r²SCAN+rVV10 predicts that F-bearing a-Al2O3 in a rearranged geometry after 1:2 exchange of O for F at 3.6 O sites/nm² (lateral cell area of 1.11 nm²) (remark: a rebuilt layer, which a real surface needn't reach; from a provisional projection; one patch of a glass that a learned potential made) has a pre-modification mean ICOHP of the back bonds to O that survive, at surface Al that becomes bonded to 1 added F of -6.00 eV and a bond-averaged ICOHP for intact back bonds from surface Al with 1 added F to neighboring O, after modification of -6.34 eV.
r²SCAN+rVV10 gives initially bare bixbyite Y2O3(111), after adsorbing 6.2 HBr per nm² (1.94 nm² cell) (remark: a rebuilt layer, which a real surface needn't reach; from a provisional projection) a pre-modification mean ICOHP of the back bonds to O that survive, at surface Y that becomes bonded to 1 added Br of -3.66 eV and a bond-averaged ICOHP for intact back bonds from surface Y with 1 added Br to neighboring O, after modification of -3.29 eV.